Simulation summary

formula	symmetry	method	result
Ga3IrScY2Ge2	Amm2	DFT-r2SCAN	nearest neighbours (Ir–Ga) 2.60 Å; nearest neighbours (Ga–Ge) 2.66 Å; nearest neighbours (Sc–Ir) 2.71 Å; nearest neighbours (Y–Ir) 2.88 Å
C32H30N10O4S2	P-1	r2SCAN+rVV10	nearest neighbours (H–N) 1.01 Å; nearest neighbours (C–H) 1.08 Å; nearest neighbours (C–N) 1.33 Å; nearest neighbours (C–C) 1.34 Å; nearest neighbours (O–S) 1.44 Å
RaPuP2O8	C2/c	r2SCAN+U	nearest neighbours (P–O) 1.54 Å; nearest neighbours (Pu–O) 2.32 Å; nearest neighbours (Ra–O) 2.88 Å
MgHgSe2O8	C2/m	DFT-r2SCAN	nearest neighbours (Se–O) 1.62 Å; nearest neighbours (Mg–O) 2.01 Å; nearest neighbours (Hg–O) 2.15 Å
CuCaSrO3	C2/m	r2SCAN+U	nearest neighbours (Cu–O) 1.92 Å; nearest neighbours (Ca–O) 2.37 Å; nearest neighbours (Sr–O) 2.44 Å
PdYbF6	R-3	DFT-r2SCAN	nearest neighbours (Pd–F) 2.02 Å; nearest neighbours (Yb–F) 2.15 Å
Y5AlBi2	Pnma	r2SCAN+rVV10	nearest neighbours (Y–Al) 2.95 Å; nearest neighbours (Y–Bi) 3.19 Å
Ba2Pd6InSi	R-3m	DFT-r2SCAN	nearest neighbours (Pd–Si) 2.37 Å; nearest neighbours (Pd–In) 2.67 Å; nearest neighbours (Ba–Pd) 3.32 Å
Ba2LuWO6	R-3m	r2SCAN+U	nearest neighbours (W–O) 1.98 Å; nearest neighbours (Lu–O) 2.19 Å; nearest neighbours (Ba–O) 2.92 Å
UMnLi2Cl8	P2/m	r2SCAN+U+rVV10	nearest neighbours (Li–Cl) 2.42 Å; nearest neighbours (Mn–Cl) 2.45 Å; nearest neighbours (U–Cl) 2.59 Å
PuPtIn	P-62m	DFT-r2SCAN	nearest neighbours (Pt–In) 2.78 Å; nearest neighbours (Pu–Pt) 3.05 Å
NbCsO3	P-1	DFT-r2SCAN	nearest neighbours (Nb–O) 1.78 Å; nearest neighbours (Cs–O) 2.93 Å
Cu3YBa4O9	Pm-3n	DFT-r2SCAN	nearest neighbours (Cu–O) 1.82 Å; nearest neighbours (Y–O) 2.21 Å; nearest neighbours (Ba–O) 2.85 Å
RbNiIrCl6	P312	r2SCAN+U+rVV10	nearest neighbours (Ir–Cl) 2.35 Å; nearest neighbours (Ni–Cl) 2.41 Å; nearest neighbours (Rb–Cl) 3.23 Å
Zn3MgY2	P-3m1	DFT-r2SCAN	nearest neighbours (Mg–Zn) 2.93 Å; nearest neighbours (Y–Zn) 2.93 Å
FeCrSe4	C2/m	r2SCAN+rVV10	nearest neighbours (Fe–Se) 2.41 Å; nearest neighbours (Cr–Se) 2.48 Å